First-principles data

* amorphous InGaZnO4 (cooled at 3 K/ps), O atom (bonded to 2 In, 1 Ga and 1 Zn; 3.02 Å from the defect) at an O vacancy holding one H (charge +1; as H on metal; the missing O was bonded to 2 In and 1 Ga; nearest metals Ga at 1.9 Å, In at 2.0 Å, In at 2.4 Å, Ga at 3.3 Å and Zn at 3.4 Å): r2SCAN (remark: such values missed their lab check; a learned potential made the glass) C_Q(¹⁷O) -2.62 MHz, EFG asymmetry parameter η 0.88
* gas-phase ion-pair formation e⁻ + SiMe3(iPr) → SiMe2(iPr)⁺ + CH3⁻ + e⁻: PBE0-D3(BJ)//ωB97X-D3(BJ) (remark: not checked against measurements) thermochemical threshold E$_{th}$(0 K) 9.98 eV
* NH adsorbed on bare RuAl(110), coverage 1.00 per nm², intact: vdW-DF2 (remark: the same calculation in r2SCAN+rVV10 missed its lab check) binding energy to the surface (negative if bound) -4.59 eV
* 2H-tungsten diselenide, Cl-for-Se substitution, 2H polytype, at the measured lattice, charge +1, atom: Se with 3 W at 2.53 Å and 1 Cl at 3.24 Å, 3.2 Å from the defect: r2SCAN ΔSCF (remark: such values missed their lab check, which had only other elements) Se 3d XPS chemical shift relative to the defect-free host 0.46 eV, initial-state contribution to the Se 3d core-level shift relative to the perfect crystal 0.46 eV, screening contribution to the Se 3d binding-energy shift with respect to the pristine crystal 0.00 eV
* decomposition of surface-bound CF$_{3}$CO to surface-bound CF$_{2}$CO and fluorine adatom on Rh(211): r2SCAN+rVV10//rev-vdW-DF2 (remark: the same calculation in rev-vdW-DF2 missed its lab check; the slab's lower magnetic state isn't used) E$_{TS}$ − E$_{IS}$, with the adsorbed reactant as initial state 0.86 eV
* zinc oxide, As-for-O substitution, charge state 0, total spin 1/2, point group approx. Cs: HSE06 combined contribution of all arsenic atoms to the net spin magnetisation 0.53 electrons, combined contribution of all oxygen atoms to the net spin magnetisation 0.26 electrons, combined contribution of all zinc atoms to the net spin magnetisation 0.21 electrons
* 4H-SiC (space group P63mc), interstitial Co, net spin 2 μB at charge +1 and 1 μB at charge 0, in a metastable form at charge +1: r2SCAN (remark: one charge is never the lowest (negative U); such energies were too low in their lab check) vertical transition energy for radiative electron capture, initial charge state +1 1.21 eV, vertical optical ionization energy, electron to the conduction band, initial charge state 0 2.06 eV, E$_{em}$ for hole capture at q = 0 (vertical, if radiative) 0.55 eV, Franck-Condon photoionization energy for hole release from charge +1 1.39 eV
* CdMe2 adsorbed on α-cristobalite SiO2(101) with 4.9 single silanols per nm², molecular adsorption, coverage 0.61 nm⁻²: RPBE-D3//r2SCAN+rVV10 (remark: the same calculation in r2SCAN+rVV10 missed its lab check) binding energy to the surface (negative if bound) -0.46 eV